Within r2SCAN+rVV10, LiScMg2Si2 (#115) is found to have a D_calc of 2.08 g/cm^3, a ΔE vs. competing phases of 117 meV per atom and a cohesion energy of 3.51 eV/atom. Within PBEsol, Reuss's bound at 300 K, tantalum(II) oxide (#221) is found to have a PBEsol-calculated K_Reuss at 300 K of 275 GPa. MgP (#225) (wavelength: 532, thickness: 10) was studied in PBEsol, for the best-conducting or the mean polarisation, where its lowest plasmon energy for the most conductive or the average polarisation equals 2.63 eV. Within DFT (r2SCAN), NbMoB2 (#38) is found to have a D_calc of 8.07 g/cm^3, a ΔE vs. competing phases of -6 meV per atom, a cohesion energy of 6.80 eV/atom and a DOS(E_F) of 0.39 per eV per atom. Hg2WTe2O8 (#2) was studied in DD-RSH-CAM with spin-orbit coupling, where its calculated electronic band gap equals 5.30 eV. Within hybrid DFT (HSE06), boron trisulfide (#188) is found to have a calculated minimum vertical gap between the valence and conduction bands of 2.77 eV. SrIrGe3 (I4mm) was studied in DFT (r2SCAN), where its D_calc equals 8.12 g/cm^3, its ΔE vs. competing phases equals -42 meV per atom and its DOS(E_F) equals 0.32 per eV per atom. Within hybrid DFT (HSE06), Li2CeN2 (P-3m1) is found to have a calculated minimum vertical gap between the valence and conduction bands of 2.80 eV. Zr4MoSb (#164) was studied in DFT (r2SCAN), where its maximum atomic magnetic moment μ_max equals 0.72 Bohr magnetons, its magnetization equals 0.21 T and its magnitude of the spin polarization at the Fermi level equals 12 %. BiBr2Cl (#63) was studied in HSE06+D3, where its magnetic moment per atom equals 0.00 Bohr magnetons per atom. Within r2SCAN+rVV10, Li2PtF (#194) is found to have a magnetic moment per atom of 0.00 Bohr magnetons per atom. Sr3SnS4 (#160) was studied in DFT (r2SCAN), where its electron effective mass m* equals 0.46 m_e.